Calculated properties

Compound & Case & Functional & Remark & Energy of the separated products relative to the separated reactants [eV] & Desorption energy of the gaseous by-product [eV] \\
\hline
amorphous HfO$_2$ surface with an OH density of 6.7 nm⁻² & reaction O-H* + CoCp2 → O-Co(C5H5)* + CpH (CoCp2 = bis(cyclopentadienyl)cobalt), lateral cell area: 1.19 nm² & HSE06-D3(BJ)//r2SCAN+rVV10 & not checked against measurements; its electronic state is in doubt; one patch of a glass that a learned potential made & -0.48 & -0.06 \\